Simulation summary

Formula, Case, Method, Mean Bader charge of Al [e], Mean Bader charge of Sc [e], Mean Bader charge of Mg [e], Mean Bader charge of Zr [e], Mean Bader charge of N [e]
"Mg+Zr co-substituted rocksalt Al₀.₇₅Sc₀.₂₅N (cation-site fractions: 4.17% Mg, 4.17% Zr)", "zero pressure, one Al₃₂Sc₁₂Zr₂Mg₂N₄₈ SQS", r2SCAN+rVV10, 2.52, 1.89, 1.71, 2.39, -2.33